- vanadium pentoxide (C2/m, #12), element: Li: r²SCAN+rVV10 average binding energy of interstitial Li 3.80 eV per atom, average open-circuit voltage (OCV) for Li insertion 3.80 V, volumetric strain ΔV/V0 due to filling with Li -2.6 %, moles of Li atoms taken up per mole of host formula units 0.5, energy of the Li-filled structure relative to competing phases 16 meV per atom
- Cu2MgO4 (P-1), element: Li: r2SCAN meta-GGA average binding energy of interstitial Li 3.72 eV per atom, average open-circuit voltage (OCV) for Li insertion 3.72 V, volumetric strain ΔV/V0 due to filling with Li -2.2 %, energy of the Li-filled structure relative to competing phases 18 meV per atom, average Li insertion potential 3.72 V
- ZnCrF6 (R-3, #148), element: Li: r²SCAN+U average binding energy of interstitial Li 5.18 eV per atom, average open-circuit voltage (OCV) for Li insertion 5.18 V, volumetric strain ΔV/V0 due to filling with Li 5.7 %, moles of Li atoms taken up per mole of host formula units 1, energy of the Li-filled structure relative to competing phases 22 meV per atom
- CuVF8 (P-1), element: Li: r²SCAN+U average binding energy of interstitial Li 5.45 eV per atom, average open-circuit voltage (OCV) for Li insertion 5.45 V, volumetric strain ΔV/V0 due to filling with Li 4.4 %, moles of Li atoms taken up per mole of host formula units 1, energy of the Li-filled structure relative to competing phases 30 meV per atom
- Mg2VO4 (P4122), element: Li: r²SCAN+U average binding energy of interstitial Li 2.31 eV per atom, average open-circuit voltage (OCV) for Li insertion 2.31 V, volumetric strain ΔV/V0 due to filling with Li -0.8 %, moles of Li atoms taken up per mole of host formula units 1, energy of the Li-filled structure relative to competing phases 14 meV per atom
- AgVF6 (R-3, #148), element: Li: r²SCAN+U average binding energy of interstitial Li 4.36 eV per atom, average open-circuit voltage (OCV) for Li insertion 4.36 V, volumetric strain ΔV/V0 due to filling with Li 9.8 %, moles of Li atoms taken up per mole of host formula units 1, energy of the Li-filled structure relative to competing phases 26 meV per atom
- MnCr5O16 (P-1, #2), element: Li: r²SCAN+U average binding energy of interstitial Li 4.71 eV per atom, average open-circuit voltage (OCV) for Li insertion 4.71 V, volumetric strain ΔV/V0 due to filling with Li -7.1 %, moles of Li atoms taken up per mole of host formula units 1, energy of the Li-filled structure relative to competing phases 20 meV per atom
- Mn2F5 (P-1, #2), element: Li: r²SCAN+U average binding energy of interstitial Li 3.67 eV per atom, average open-circuit voltage (OCV) for Li insertion 3.67 V, volumetric strain ΔV/V0 due to filling with Li 11.9 %, moles of Li atoms taken up per mole of host formula units 1, energy of the Li-filled structure relative to competing phases 52 meV per atom